DFT results

gas-phase ion-pair formation e⁻ + TiMe3 → TiMe2⁺ + CH3⁻ + e⁻; CCSD(T)//ωB97X-D3(BJ) (remark: not checked against measurements); thermochemical threshold energy at 0 K: 9.54 eV
gas-phase dissociative attachment (e + (CF₃)₂C=CH₂ → F + CF₃C(CF₂)CH₂⁻), parent molecule: hexafluoroisobutene; PBE0-D3(BJ)//ωB97X-D3(BJ) (remark: not checked against measurements); thermochemical threshold energy at 0 K: 3.60 eV